Crystal  Space group  Functional  Remark  Heat of formation [eV atom⁻¹]
Sc3S4  #139  BEEF-vdW  -  -1.96
ZrNiCuAl  P-6m2  r2SCAN meta-GGA  -  -0.52
CsRbLi2S2  P4mm  DFT (PBEsol)  -  -1.24
Cd4ZnS5  I-4m2  r2SCAN+rVV10  -  -0.86
Ti2WB2  #127  HSE06 hybrid DFT  doubtful: it includes the strain energy of another functional's geometry  -0.71
W8Pd  I4/mmm  HSE06 hybrid DFT  -  0.19
CaMg2Te3  Cmcm  DFT-LDA  doubtful: it includes the strain energy of another functional's geometry  -1.01
B19 MoRh  -  HSE06 hybrid DFT  doubtful: it includes the strain energy of another functional's geometry  -0.23